Relaxed structures from a DFT study of these cases:
- the reaction Zn* + PEt3(g) → Zn(PEt3)* at a top Zn atom (originally bonded to 5 F) on ZnF2(110)
- the reaction Zn(PEt3)* + 2 F* → Zn vacancy + ZnF2(PEt3)(g) at a top Zn atom (originally bonded to 5 F) on ZnF2(110)
- the reaction Zn* + 2 F* → Zn vacancy + ZnF2(g) at a top Zn atom (originally bonded to 5 F) on ZnF2(110)
- the reaction Zn* + 2 F* + PEt3(g) → Zn vacancy + ZnF2(PEt3)(g) at a top Zn atom (originally bonded to 5 F) on ZnF2(110)
- the vacancy left by removing a top Zn atom (originally bonded to 5 F) and 2 F on ZnF2(110)
- the etch reaction ZnF2(s) + PEt3(g) → ZnF2(PEt3)(g) of bulk ZnF2 (P42/mnm)
- a top Zn atom (originally bonded to 5 F) carrying 1 PEt3 on ZnF2(110)

They can include metastable forms and reference structures, such as a clean host or a free molecule. Learned potentials proposed many of the starting structures, and made any amorphous part.

A slab (C6F96H15PZn48), relaxed in r2SCAN+rVV10 with the first 40 atoms held:
166
Lattice="13.2354 0 0 6.6177 12.4841 0 0 0 30" pbc="T T F"
F 0.038 0 6
F 6.654 0 6
F 6.655 3.121 6
F 13.273 3.121 6
F 6.655 6.242 6
F 13.272 6.242 6
F 6.656 9.364 6
F 13.272 9.363 6
F 4.474 1.561 6.997
F 11.092 1.561 6.997
F 4.474 4.682 6.997
F 11.091 4.682 6.997
F 4.474 7.803 6.997
F 11.091 7.803 6.997
F 11.091 10.924 6.997
F 17.709 10.924 6.997
Zn 6.56 1.561 7.133
Zn 13.178 1.561 7.133
Zn 6.56 4.682 7.133
Zn 13.178 4.682 7.133
Zn 6.56 7.803 7.133
Zn 13.178 7.803 7.133
Zn 6.56 10.924 7.133
Zn 13.178 10.924 7.133
F 2.024 1.561 7.246
F 8.642 1.561 7.245
F 8.642 4.682 7.246
F 15.259 4.682 7.246
F 8.642 7.803 7.246
F 15.259 7.803 7.245
F 8.642 10.924 7.246
F 15.259 10.924 7.246
Zn 3.267 0 7.312
Zn 9.885 0 7.311
Zn 3.267 3.121 7.311
Zn 9.884 3.121 7.311
Zn 9.884 6.242 7.312
Zn 16.502 6.242 7.311
Zn 9.884 9.363 7.312
Zn 16.502 9.363 7.311
F 13.077 0.002 8.556
F 6.465 3.124 8.557
F 13.081 3.123 8.554
F 6.463 6.242 8.557
F 13.078 6.243 8.555
F 6.465 9.361 8.557
F 13.081 9.362 8.557
F 13.076 12.483 8.557
F 3.413 0 9.258
F 10.027 0.002 9.259
F 3.403 3.118 9.263
F 10.019 3.163 9.271
F 3.405 6.243 9.262
F 10.006 6.242 9.3
F 10.019 9.321 9.27
F 16.638 9.369 9.263
F 1.326 1.556 10.43
F 7.935 1.553 10.426
F 14.562 4.681 10.431
F 14.562 7.806 10.433
F 7.935 10.93 10.426
F 14.56 10.928 10.434
Zn 9.929 1.573 10.52
Zn 13.236 3.119 10.546
F 7.937 4.686 10.482
Zn 6.612 6.242 10.546
Zn 13.234 6.243 10.544
F 7.936 7.8 10.485
Zn 16.545 7.806 10.55
Zn 9.929 10.913 10.515
Zn 0 0.001 10.559
Zn 6.618 0 10.56
Zn 3.311 1.56 10.555
Zn 6.624 3.118 10.552
Zn 3.31 4.68 10.55
Zn 6.621 9.368 10.553
Zn 13.235 9.366 10.551
Zn 16.545 10.927 10.554
F 5.295 1.556 10.67
F 11.919 1.56 10.673
F 5.292 4.671 10.66
Zn 9.928 4.716 10.658
F 11.925 4.681 10.693
F 5.292 7.812 10.66
Zn 9.926 7.766 10.655
F 11.924 7.803 10.697
F 11.92 10.925 10.673
F 18.529 10.931 10.667
F 9.833 0.002 11.839
F 9.812 3.077 11.837
F 16.467 6.244 11.849
F 9.828 9.408 11.831
F 9.837 12.482 11.836
F 3.219 3.123 11.855
F 16.455 9.363 11.855
F 9.86 6.24 11.994
F 13.442 3.092 12.542
F 6.677 6.24 12.541
F 13.461 6.247 12.541
F 6.775 0.003 12.571
F 6.723 3.086 12.557
F 6.71 9.402 12.556
F 13.436 9.393 12.552
F 6.778 12.48 12.567
F 11.262 4.607 13.71
Zn 3.366 0.015 13.781
Zn 3.347 3.129 13.802
Zn 9.976 3.096 13.791
Zn 3.36 6.245 13.795
F 11.261 7.885 13.757
Zn 9.986 9.39 13.779
Zn 16.58 9.359 13.801
Zn 16.602 12.471 13.783
F 11.237 1.535 13.856
F 4.601 1.573 13.901
F 4.592 4.68 13.914
Zn 6.679 4.675 13.931
Zn 13.289 4.676 13.911
F 4.592 7.81 13.915
Zn 6.684 7.817 13.929
Zn 13.289 7.81 13.917
F 8.717 7.882 13.949
F 17.836 10.912 13.91
F 11.235 10.955 13.882
Zn 6.687 1.559 13.997
Zn 13.308 1.557 13.973
F 8.713 4.585 13.994
Zn 6.686 10.926 14.005
Zn 13.304 10.929 13.989
F 8.771 1.522 14.141
F 2.151 1.567 14.13
F 15.374 4.696 14.122
Zn 10.002 6.233 14.098
F 15.372 7.793 14.128
F 15.383 10.918 14.13
F 8.767 10.962 14.115
F 6.6 0 15.148
F 13.197 0.011 15.14
F 6.601 3.132 15.134
F 13.249 3.137 15.113
F 6.614 6.25 15.087
F 13.139 6.237 15.089
F 13.228 9.35 15.126
F 6.629 9.352 15.14
H 11.071 3.268 15.754
H 9.743 9.005 15.889
P 10.135 6.271 16.472
H 12.05 7.7 16.482
H 9.461 3.378 16.558
C 10.54 3.465 16.69
H 7.54 4.661 16.737
H 11.083 9.864 16.69
C 10.373 9.044 16.79
H 7.957 7.187 16.86
C 11.104 7.721 17.02
H 12.048 4.972 17.053
C 10.978 4.831 17.225
H 10.857 2.669 17.364
C 8.569 6.467 17.409
H 9.673 9.276 17.592
C 7.778 5.188 17.659
H 6.832 5.437 18.14
H 11.329 7.593 18.084
H 8.317 4.507 18.321
H 10.805 4.899 18.304
H 8.85 6.931 18.361

A slab (C6F96H15PZn48), relaxed in r2SCAN+rVV10 with the first 40 atoms held:
166
Lattice="13.2354 0 0 6.6177 12.4841 0 0 0 30" pbc="T T F"
F 0.038 0 6
F 6.654 0 6
F 6.655 3.121 6
F 13.273 3.121 6
F 6.655 6.242 6
F 13.272 6.242 6
F 6.656 9.364 6
F 13.272 9.363 6
F 4.474 1.561 6.997
F 11.092 1.561 6.997
F 4.474 4.682 6.997
F 11.091 4.682 6.997
F 4.474 7.803 6.997
F 11.091 7.803 6.997
F 11.091 10.924 6.997
F 17.709 10.924 6.997
Zn 6.56 1.561 7.133
Zn 13.178 1.561 7.133
Zn 6.56 4.682 7.133
Zn 13.178 4.682 7.133
Zn 6.56 7.803 7.133
Zn 13.178 7.803 7.133
Zn 6.56 10.924 7.133
Zn 13.178 10.924 7.133
F 2.024 1.561 7.246
F 8.642 1.561 7.245
F 8.642 4.682 7.246
F 15.259 4.682 7.246
F 8.642 7.803 7.246
F 15.259 7.803 7.245
F 8.642 10.924 7.246
F 15.259 10.924 7.246
Zn 3.267 0 7.312
Zn 9.885 0 7.311
Zn 3.267 3.121 7.311
Zn 9.884 3.121 7.311
Zn 9.884 6.242 7.312
Zn 16.502 6.242 7.311
Zn 9.884 9.363 7.312
Zn 16.502 9.363 7.311
F 6.47 0.002 8.556
F 13.088 0 8.558
F 6.475 3.125 8.558
F 13.088 3.122 8.556
F 6.475 6.243 8.56
F 13.085 6.242 8.555
F 6.475 9.36 8.558
F 13.088 9.363 8.555
F 3.381 -0.001 9.26
F 10 0.002 9.258
F 3.38 3.117 9.264
F 9.986 3.163 9.271
F 3.378 6.242 9.264
F 9.979 6.243 9.3
F 9.986 9.321 9.271
F 16.616 9.365 9.264
F 1.314 1.558 10.468
F 7.921 1.556 10.472
Zn 9.915 1.572 10.522
F 7.923 4.687 10.53
F 14.55 4.674 10.463
Zn 13.218 6.242 10.545
F 7.923 7.798 10.53
F 14.55 7.808 10.46
F 7.922 10.929 10.473
Zn 9.915 10.913 10.522
F 14.549 10.927 10.463
Zn 13.219 0.002 10.564
Zn 3.298 1.561 10.556
F 5.28 1.555 10.639
F 11.907 1.559 10.641
Zn 6.603 3.119 10.554
Zn 13.219 3.117 10.556
Zn 3.295 4.68 10.553
F 5.277 4.676 10.632
Zn 6.596 6.242 10.554
F 5.277 7.809 10.634
Zn 16.531 7.803 10.554
Zn 6.604 9.365 10.555
Zn 13.219 9.367 10.552
F 11.906 10.926 10.637
Zn 16.534 10.923 10.552
F 18.517 10.928 10.641
Zn 13.219 12.483 10.56
Zn 9.917 4.716 10.659
F 11.914 4.678 10.671
Zn 9.917 7.77 10.66
F 11.913 7.806 10.669
F 3.238 0.002 11.843
F 9.87 3.076 11.839
F 9.869 9.411 11.841
F 16.477 12.48 11.836
F 3.239 3.124 11.863
F 16.476 6.241 11.859
F 16.472 9.359 11.86
F 9.908 6.243 11.99
F 13.393 6.243 12.535
F 0.073 0.014 12.576
F 6.621 3.091 12.558
F 13.367 3.088 12.566
F 6.579 6.241 12.56
F 6.628 9.397 12.56
F 13.368 9.395 12.558
F 13.302 12.47 12.571
Zn 3.32 0.019 13.79
Zn 3.33 3.13 13.811
Zn 9.948 3.098 13.799
F 11.224 4.601 13.838
Zn 3.319 6.24 13.806
F 8.675 7.874 13.846
F 11.226 7.893 13.842
Zn 9.945 9.389 13.801
Zn 16.564 9.353 13.809
Zn 16.559 12.464 13.782
F 8.677 4.609 13.859
Zn 6.653 4.68 13.939
Zn 13.257 4.665 13.927
Zn 6.651 7.805 13.942
Zn 13.259 7.815 13.92
F 8.703 1.517 13.998
F 11.179 1.525 13.98
F 4.564 1.572 13.962
Zn 6.638 1.56 13.982
Zn 13.258 1.559 14.019
F 4.569 4.691 13.998
F 4.567 7.79 13.991
Zn 6.638 10.926 13.986
Zn 13.26 10.93 14.005
F 17.799 10.91 13.958
F 8.708 10.962 14.035
F 11.181 10.959 13.981
F 2.108 1.574 14.108
F 15.344 4.678 14.09
Zn 9.966 6.249 14.096
F 15.345 7.802 14.089
F 15.345 10.911 14.098
F 6.631 3.134 15.139
F 6.719 6.244 15.132
F 13.213 6.24 15.072
F 6.614 9.35 15.139
F 13.214 9.352 15.135
F 6.608 0.011 15.151
F 13.194 3.137 15.151
F 19.837 12.474 15.157
H 8.953 2.971 15.852
H 8.816 9.293 15.858
H 10.602 3.474 16.385
H 10.515 9.035 16.414
P 9.878 6.201 16.473
C 9.545 3.407 16.662
H 7.908 4.843 16.69
C 9.457 9.005 16.694
H 12.474 7.845 16.791
H 12.074 5.33 16.889
H 7.947 7.486 17.029
C 8.928 4.755 17.066
C 9.013 7.632 17.218
C 11.437 6.031 17.431
H 9.485 2.683 17.475
H 9.309 9.775 17.452
C 12.2 7.322 17.705
H 8.886 4.849 18.155
H 13.127 7.085 18.23
H 9.17 7.558 18.299
H 11.628 8.002 18.337
H 11.147 5.556 18.375

A slab (C6F96H15PZn48), relaxed in r2SCAN+rVV10 with the first 40 atoms held:
166
Lattice="13.2354 0 0 6.6177 12.4841 0 0 0 30" pbc="T T F"
F 0.038 0 6
F 6.654 0 6
F 6.655 3.121 6
F 13.273 3.121 6
F 6.655 6.242 6
F 13.272 6.242 6
F 6.656 9.364 6
F 13.272 9.363 6
F 4.474 1.561 6.997
F 11.092 1.561 6.997
F 4.474 4.682 6.997
F 11.091 4.682 6.997
F 4.474 7.803 6.997
F 11.091 7.803 6.997
F 11.091 10.924 6.997
F 17.709 10.924 6.997
Zn 6.56 1.561 7.133
Zn 13.178 1.561 7.133
Zn 6.56 4.682 7.133
Zn 13.178 4.682 7.133
Zn 6.56 7.803 7.133
Zn 13.178 7.803 7.133
Zn 6.56 10.924 7.133
Zn 13.178 10.924 7.133
F 2.024 1.561 7.246
F 8.642 1.561 7.245
F 8.642 4.682 7.246
F 15.259 4.682 7.246
F 8.642 7.803 7.246
F 15.259 7.803 7.245
F 8.642 10.924 7.246
F 15.259 10.924 7.246
Zn 3.267 0 7.312
Zn 9.885 0 7.311
Zn 3.267 3.121 7.311
Zn 9.884 3.121 7.311
Zn 9.884 6.242 7.312
Zn 16.502 6.242 7.311
Zn 9.884 9.363 7.312
Zn 16.502 9.363 7.311
F 6.468 0.001 8.558
F 13.085 0.001 8.558
F 6.472 3.125 8.559
F 13.085 3.122 8.556
F 6.472 6.242 8.559
F 13.083 6.243 8.556
F 6.472 9.359 8.558
F 13.086 9.363 8.556
F 3.393 0.006 9.259
F 10.008 0.003 9.259
F 3.387 3.116 9.265
F 9.995 3.165 9.273
F 3.388 6.243 9.264
F 9.986 6.235 9.3
F 9.999 9.321 9.266
F 16.625 9.367 9.264
F 7.928 10.93 10.449
F 1.318 1.559 10.459
F 7.926 1.558 10.461
Zn 9.921 1.574 10.521
F 7.928 4.688 10.525
F 14.553 4.677 10.454
Zn 13.222 6.243 10.546
F 7.927 7.796 10.513
F 14.554 7.809 10.453
Zn 9.922 10.918 10.508
F 14.554 10.926 10.457
Zn 6.609 -0.001 10.562
Zn 13.227 0.001 10.564
Zn 3.301 1.561 10.562
Zn 6.608 3.119 10.555
Zn 13.223 3.118 10.553
Zn 3.299 4.68 10.551
F 5.281 4.675 10.64
Zn 6.599 6.242 10.551
F 5.283 7.813 10.645
Zn 9.92 7.763 10.647
Zn 16.536 7.805 10.553
Zn 6.611 9.367 10.552
Zn 13.225 9.367 10.553
F 11.911 10.927 10.647
Zn 16.539 10.925 10.554
F 5.284 1.553 10.652
F 11.913 1.557 10.653
Zn 9.92 4.716 10.672
F 11.916 4.68 10.679
F 11.916 7.808 10.675
F 18.523 10.93 10.652
F 9.852 0 11.837
F 9.864 3.073 11.845
F 9.849 9.41 11.817
F 9.841 12.478 11.846
F 3.235 3.126 11.862
F 16.472 6.241 11.855
F 16.468 9.361 11.859
F 9.905 6.254 11.999
F 13.405 6.248 12.536
F 0.112 0.003 12.577
F 6.642 3.088 12.559
F 13.385 3.091 12.559
F 6.604 6.246 12.555
F 6.67 9.403 12.557
F 13.381 9.392 12.56
F 13.336 12.473 12.572
Zn 3.329 0.013 13.792
Zn 3.337 3.128 13.81
Zn 9.953 3.1 13.807
F 11.233 4.601 13.824
Zn 3.324 6.241 13.801
Zn 9.958 9.395 13.758
Zn 16.578 9.355 13.808
Zn 16.571 12.467 13.782
F 4.572 1.569 13.946
F 8.684 4.614 13.855
Zn 6.661 4.679 13.94
Zn 13.266 4.671 13.92
Zn 6.66 7.806 13.928
Zn 13.269 7.823 13.933
F 8.691 7.902 13.894
F 11.229 7.901 13.859
F 17.815 10.914 13.935
F 11.2 10.954 13.93
F 8.72 1.52 14.042
F 11.194 1.529 13.958
Zn 6.649 1.557 13.984
Zn 13.271 1.555 14.004
F 4.576 4.691 13.981
F 4.578 7.789 13.964
Zn 6.659 10.92 14.002
Zn 13.277 10.928 14.009
F 2.12 1.569 14.113
F 15.353 4.679 14.097
Zn 9.977 6.24 14.114
F 15.357 7.805 14.098
F 8.738 10.944 14.114
F 15.362 10.913 14.111
F 6.625 3.133 15.138
F 13.209 3.134 15.134
F 6.717 6.242 15.123
F 13.211 6.245 15.072
F 6.588 9.341 15.138
F 13.225 9.355 15.145
F 6.599 0.009 15.151
F 19.836 12.477 15.153
H 8.84 3.14 15.879
H 10.556 3.512 16.309
H 8.018 7.815 16.35
P 9.864 6.29 16.488
C 9.521 3.477 16.664
H 12.483 4.687 16.814
H 9.511 8.616 16.805
H 12.035 7.195 16.879
H 7.96 4.947 17.008
C 8.879 7.744 17.013
C 9.028 4.829 17.207
H 9.485 2.709 17.437
C 11.42 6.49 17.441
C 12.202 5.212 17.725
H 13.124 5.465 18.25
H 9.168 4.884 18.29
H 11.637 4.528 18.361
H 11.139 6.973 18.381
C 8.416 7.751 18.466
H 7.722 6.933 18.659
H 7.889 8.683 18.674
H 9.242 7.673 19.174
